| crystal | symmetry | case | functional | remark | lattice thermal conductivity within one 100 nm grain (a) [W/(m K)] | lattice thermal conductivity within one 100 nm grain (b) [W/(m K)] | lattice thermal conductivity within one 100 nm grain (c) [W/(m K)] |
|---|---|---|---|---|---|---|---|
| AlBiO₃ | R3̄, No. 148 | absolute temperature 600 K | r2SCAN+rVV10 | - | 5.7 | 5.7 | 0.84 |
| CaNa₂O₉P₂V | Pnma, No. 62 | absolute temperature 600 K | r2SCAN+U | - | 1.5 | 1.8 | 1.4 |
| copper zinc germanium selenide (Cu₂ZnGeSe₄) | I4̄, No. 82 | absolute temperature 300 K | r²SCAN | - | 2.8 | 2.8 | 2.6 |
| C₂Co₃O₁₀Se₂ | C2/m, No. 12 | absolute temperature 600 K | r2SCAN+U | - | 2.2 | 1.7 | 1.2 |
| LiAsO3 | C2/c | at 300 K | r²SCAN | - | 1.4 | 1.3 | 2.5 |
| Sr2BiAlSe5 | Cmc21 | at 300 K | r2SCAN+rVV10 | - | 1.9 | 0.58 | 0.71 |
| IrMgNi₂O₆ | R3, No. 146 | absolute temperature 300 K | r2SCAN+U | - | 6.2 | 6.2 | 6.0 |
| Pr₂S₅Sn | Pbam, No. 55 | absolute temperature 600 K | r²SCAN | - | 0.69 | 0.94 | 1.4 |
| MnGaAlSe4 | I-4 | at 600 K | r2SCAN+rVV10 | - | 1.7 | 1.7 | 2.4 |
| LaGaTeO6 | P-31c | at 600 K | r²SCAN | - | 3.2 | 3.2 | 2.5 |
| magnesium boron nitride (Mg₃BN₃) | P6₃/m, No. 176 | absolute temperature 600 K | r²SCAN | - | 5.2 | 5.2 | 4.7 |
| CuGeS₃ | P2₁/m, No. 11 | absolute temperature 300 K | r2SCAN+rVV10 | metallic, and in good metals electrons carry most of the heat; the lattice part leaves out scattering by electrons, so may be too high | 3.1 | 9.6 | 0.54 |
| ZnNiGaO4 | C2/c | at 600 K | r2SCAN+U | - | 6.5 | 6.1 | 6.5 |
| BaMn₂O₈P₂ | R3̄, No. 148 | absolute temperature 600 K | r2SCAN+U | - | 1.5 | 1.5 | 0.90 |
| MgCdTe2 | P3m1 | at 300 K | r2SCAN+rVV10 | - | 3.1 | 3.1 | 2.2 |
| PdCuAsO | P4/nmm | at 300 K | r²SCAN | metallic, and in good metals electrons carry most of the heat; the lattice part leaves out scattering by electrons, so may be too high | 5.1 | 5.1 | 0.70 |
| AlGeHSr | P3m1, No. 156 | absolute temperature 600 K | r²SCAN | - | 3.6 | 3.6 | 2.4 |
| CuF₆Fe | R3̄, No. 148 | absolute temperature 300 K | r2SCAN+U | - | 6.5 | 6.5 | 9.1 |
| Ba₂Cu₂O₁₀PtSrY₂ | C2/m, No. 12 | absolute temperature 300 K | r²SCAN | - | 2.8 | 3.3 | 2.6 |
| Mn₂S₄Sn | Cmmm, No. 65 | absolute temperature 300 K | r²SCAN | - | 1.4 | 1.6 | 2.7 |
| CuIn₅Se₈ | P4̄2m, No. 111 | absolute temperature 600 K | r2SCAN+rVV10 | - | 1.2 | 1.2 | 0.91 |
| Ba₂Cu₅S₆Y | C2/m, No. 12 | absolute temperature 300 K | r²SCAN | - | 0.79 | 1.4 | 0.84 |
| In2CrTeO8 | Cmmm | at 600 K | r²SCAN | - | 7.3 | 4.1 | 7.2 |
| ZnGa2SeS3 | P1 | at 300 K | r²SCAN | - | 4.5 | 4.6 | 5.7 |